Simulation summary

DFT-PBEsol run on anatase cell of 8 TiO₂ units in which yttrium replaces 2 of the titanium atoms and 1 oxygen atom is missing, lowest arrangement found, stress-free, space group P1, the ideal anatase cell's axes a ≤ b, single domain at 0 K and fixed strain (remark: the same calculation in r2SCAN+rVV10 missed its lab check; the anatase cell is probably only metastable; the anatase cell is partly reconstructed) finished: smallest principal component of the static permittivity tensor = 16.9, intermediate principal value of the static permittivity tensor = 20.8, static dielectric constant κ along the highest-permittivity principal axis = 27.1
HSE06 on r²SCAN+rVV10 geometries run on MoS₂ (5 ML, layer sequence AbA BaB AbA BaB AbA), sites lettered from the bottom, anions in capitals (remark: not checked against measurements) finished: absolute Γ-point VBM position (referenced to the vacuum above) = -5.774 eV, layer 1 character of the valence-band maximum (bottom layer = 1) = 6 %, layer 2 character of the valence-band maximum (bottom layer = 1) = 26 %, layer 3 character of the valence-band maximum (bottom layer = 1) = 38 %, layer 4 character of the valence-band maximum (bottom layer = 1) = 26 %, layer 5 character of the valence-band maximum (bottom layer = 1) = 6 %
r²SCAN with a full core hole run on amorphous In-Ga-Zn oxide (In:Ga:Zn = 1:1:4), O atom (neighbours Zn at 1.90 Å (which has 4 O), Zn at 1.90 Å (4 O), In at 2.10 Å (5 O)), defect-free, quenched sample 1, 1 eV broadening, energy scale calibrated to ZnO's measured peak (remark: such values missed their lab check; a learned potential made the glass) finished: photon energy at which the O K-edge absorption cross section first reaches 0.25 Mb = 531.65 eV, E_centroid (O K-edge XAS, 528–548 eV) = 538.57 eV, O K-edge XAS peak position (1st of 4 peaks) = 533.0 eV, O K-edge XAS peak position (peak 2 of 4) = 536.2 eV, photon energy at the 3rd of 4 O K-edge absorption maxima = 540.1 eV, oxygen K-edge absorption peak energy (4th of 4 peaks) = 546.6 eV
transition-state theory on r²SCAN+rVV10 run on organosilicate glass (SiCOH) with CH2 as a quarter of its bridges (modelled as Si32C16O48H32), one HCl molecule, at one cell's bottleneck, in a ring of 9 Si, 3 C and 6 O atoms, centred 2.11 Å from the nearest atom of the undisturbed glass, closest contact H to O 1.87 Å (remark: not checked against measurements; the glass is a bond-switching model; the top is approximate, as no saddle converged; uncertain by an order of magnitude or more; a real film may be far more permeable) finished: log10(P in mol/m/s/Pa) for the given cell, dilute-gas regime, 200 °C = -22.2, log10(P in mol/m/s/Pa) for the given cell, dilute-gas regime, 400 °C = -20.0
rev-vdW-DF2 run on sublimation Cu3(C5HF6N2)3(s) → Cu3(C5HF6N2)3(g) (C5HF6N2 has SMILES FC(F)(F)c1cc(C(F)(F)F)[n-]n1), molecular crystal, space group P-1, 2 formula units per primitive cell (remark: this method missed its lab check on differences between like compounds; this functional's sublimation energies depend on the pseudopotentials) finished: static energy of sublimation ΔE_sub, phonons and molecular vibrations excluded = 153.6 kJ/mol, ΔH_sub(298 K) = 148.7 kJ/mol, static sublimation energy without molecular relaxation = 159.2 kJ/mol, monomer relaxation energy E(optimized) − E(crystal geometry) = -5.6 kJ/mol
DFT-HSE06 run on HfZrO₄ (space group Pc, no. 7), (F_{O}–Mg_{Hf}) defect complex, an ordered alloy, in its lowest form at each charge (remark: not checked against measurements) finished: P_min (q = -1, EF at VBM), lowest principal value of the elastic dipole tensor Pij (P > 0 for expansion) = -1.3 eV, intermediate principal component of the defect elastic dipole in charge state -1, Fermi energy at the valence-band maximum, positive for a defect that expands the host = 1.4 eV, maximum principal elastic dipole, charge -1, EF − E_VBM = 0 (positive for expansion) = 3.5 eV
LAK on r²SCAN geometries run on amorphous InGaZnO₄, In atom (with a share of the trapped electrons; neighbours O at 2.18, 2.18, 2.27 and 2.27 Å; H at 2.28 Å; nearest metal Zn at 2.86 Å; 1.87 Å from the defect) at an O vacancy holding one H (charge -1; as H on metal; the missing O was bonded to 1 In, 1 Ga and 1 Zn; nearest metals In at 1.9 Å, Ga at 2.1 Å, Zn at 2.1 Å, Ga at 2.8 Å and Ga at 3.2 Å) (remark: such values missed their lab check, which had only other elements; a learned potential made the glass; it may ionize in a larger cell; metals trap two of the electrons, and in HSE06 such forms are almost never as stable as charge +1) finished: QCC C_Q for In-115 = 230 MHz, EFG tensor asymmetry = 0.35
B2GP-PLYP-D3(BJ)//ωB97X-D3(BJ) run on gas-phase dissociative electron attachment e⁻ + CuCl(vtms) → Cu(vtms)⁻ (as loosely held pieces) + Cl, vtms: vinyltrimethylsilane (remark: not checked against measurements) finished: 0 K thermochemical limit for the reaction = 4.27 eV
DFT-r2SCAN run on interstitial O at the coincidence interface of Al3Sc(111) with Ti-terminated TiN(111), one solute atom per 0.87 nm², matched at 1:4 surface cells, rotated by 0°, TiN strained by -3.4% and -3.4% (remark: not checked against measurements; an idealized interface, with no sites tried inside the TiN) finished: segregation energy at the most stable site, relative to an interstitial site in bulk Al₃Sc (negative = favourable) = -0.51 eV
transition-state theory on optB88-vdW//r²SCAN+rVV10 (no better than guessing on published processes) run on bare Cu(111) versus amorphous Ta2O5 with 4.7 OH per nm², initial uptake of bis(cyclopentadienyl)dimethylhafnium with no inhibitor, precursor at 10 Pa (remark: r2SCAN+rVV10 missed its lab check on sticking probabilities; first steps on ideal surfaces, not a film's selectivity; one patch of a glass that a learned potential made; the limits are for a further step that takes 1 s or no time; the slab has a lower form; this approach missed its lab check on selectivity; uptake on Cu(111) may be too high; uptake on Ta2O5 may be too high) finished: log10 uptake-rate ratio, Cu(111) over Ta₂O₅, at 150 °C (lower bound) = -11.8, log10 uptake-rate ratio, Cu(111) over Ta₂O₅, at 250 °C (lower bound) = -10.9, log10 uptake-rate ratio, Cu(111) over Ta₂O₅, at 350 °C (lower bound) = -10.1, upper limit of log10 of the uptake rate on Cu(111) over that on Ta₂O₅ at 150 °C = -6.1, upper limit of log10 of the uptake rate on Cu(111) over that on Ta₂O₅ at 250 °C = -6.1, upper limit of log10 of the uptake rate on Cu(111) over that on Ta₂O₅ at 350 °C = -6.0
optB88-vdW//rev-vdW-DF2 run on reaction MeCpH* → (MeCp)* + H* on Ir(111), MeCpH: 1-methylcyclopentadiene (remark: the same calculation in rev-vdW-DF2 missed its lab check) finished: activation barrier relative to the adsorbed reactant = 0.69 eV, transition-state level on the energy profile, with the gas-phase reactant as zero = -1.70 eV
r²SCAN+rVV10 run on polar o-phase (Pca21) HfO₂ (010) film with 6 layers of metal ions and vacuum on both sides, polar axis c, with 1 × (O added as a peroxide) on each face per 26 Å² cell (remark: not checked against measurements) finished: surface energy per unit area (mean of both faces, relative to the crystal and free O2 at 0 K) = 2.34 J/m², relative energy (references: bulk monoclinic P21/c and free O₂, 0 K) = 686.3 meV per cation, E(parent bulk) − E(monoclinic P21/c bulk) = 44.8 meV per cation, energy of the peroxide-bearing film minus that of the bare film and the O₂ consumed, per added O = 0.021 eV, absolute value of the vacuum-level discontinuity across the film = 0.00 eV, change in ionization potential relative to the bare film (from the bulk VBM, averaged over both surfaces) = -0.03 eV